Computed values

Fe6CoGe (R-3m) / optB86b-vdW / density of states within about 0.4 eV of the Fermi level 0.809 states/eV per atom / spin polarisation near the Fermi level -29.41 % / largest spin moment on one atom 2.469 μB